According to r2SCAN molecular dynamics, one impact of a neutral 25 eV He atom on bare W(100) surface (incident along the normal, on a line that passes 1.08 Å from W at the top and 1.44 Å from W 1.5 Å below the top, slab at 0 K, depths below the host's highest atom, negative above it) (remark: one trajectory, not a mean) has a projectile kinetic energy E_k at time 39.8 fs of 20.51 eV.